Simulation summary

With RPBE on r²SCAN geometries, we obtain for dissolved Ge in TiC (space group Fm-3m) (rich limits set by the pure elements or spontaneous vacancies, ignoring other compounds) (remark: the same calculation in r2SCAN missed its lab check) an equilibrium Ea for C-vacancy-assisted diffusion from the ground-state site, Ti-rich of 2.24 eV and an activation energy for C-vacancy-mediated diffusion at equilibrium under C-rich conditions, referenced to the most stable site of 2.74 eV.